Simulation summary

crystal & symmetry & case & theory & result \\
\hline
InN₄ScY₂ & I4/mmm, no. 139 & -1% (110) biaxial strain & PET-OMAD-S+D3(BJ) (machine-learned potential) & lowest optical phonon at the zone centre (negative if imaginary) 131.6 cm⁻¹ \\
GeNbO4 & R-3m & - & MACE-MPA-0 (machine-learned potential) & lowest optical phonon at the zone centre (negative if imaginary) -210.9 cm⁻¹ \\
ordered In₀.₅Ga₀.₅Se & R3m, no. 160 & P = 2 GPa & DFT-LDA & lowest optical phonon at the zone centre (negative if imaginary) 49.45 cm⁻¹ \\
BeSeTeZn & P3m1, no. 156 & - & PET-OMat-S (machine-learned potential) & lowest optical phonon at the zone centre (negative if imaginary) 58.49 cm⁻¹ \\
Hf₂N₅NbTi₂ & Cm, no. 8 & - & MACE-MPA-0 (machine-learned potential) & lowest optical phonon at the zone centre (negative if imaginary) 99.19 cm⁻¹ \\
AuGa₂Li & Fm3̄m, no. 225 & - & DFT (PBEsol) & lowest optical phonon at the zone centre (negative if imaginary) 113.7 cm⁻¹ \\
MoS₂ & - & free-standing 2D crystal, biaxial strain ε∥ = +1% & REBO (force field) & lowest optical phonon at the zone centre (negative if imaginary) 281.9 cm⁻¹ \\
Si & C2/m, no. 12 & +1.6% (001) biaxial strain & PET-OMat-S (machine-learned potential) & lowest optical phonon at the zone centre (negative if imaginary) 109.6 cm⁻¹ \\
Hf₂S₆Zr & P3̄m1, no. 164 & - & PBE+D3(BJ) & lowest optical phonon at the zone centre (negative if imaginary) 21.94 cm⁻¹; mean electronic relative permittivity 9.397; long-wavelength refractive index (mean over directions) 3.065 \\
BiLiSn & F4̄3m, no. 216 & - & vdW-DF-cx & lowest optical phonon at the zone centre (negative if imaginary) 96.66 cm⁻¹ \\
Mg₄SrTi & P6̄m2, no. 187 & - & SevenNet-l3i5 (machine-learned potential) & lowest optical phonon at the zone centre (negative if imaginary) 53.66 cm⁻¹ \\
vacancy-ordered double perovskite Br₆K₂Pt & Fm3̄m, no. 225 & +3% biaxial (001) strain at constant perpendicular cell length & DFT-LDA & lowest optical phonon at the zone centre (negative if imaginary) -33.90 cm⁻¹ \\
Ag3TaSe2Te2 & Cmm2 & - & PET-OMat-S (machine-learned potential) & lowest optical phonon at the zone centre (negative if imaginary) 36.39 cm⁻¹ \\
GaAl5N4As2 & P3m1 & - & PET-OMAD-S (machine-learned potential) & lowest optical phonon at the zone centre (negative if imaginary) 48.07 cm⁻¹ \\
Ag₃In₂Sn & P4/mmm, no. 123 & - & DFT (PBEsol) & lowest optical phonon at the zone centre (negative if imaginary) 22.46 cm⁻¹ \\
ZrHfInC & P-6m2 & - & PET-OMat-S (machine-learned potential) & lowest optical phonon at the zone centre (negative if imaginary) 46.28 cm⁻¹ \\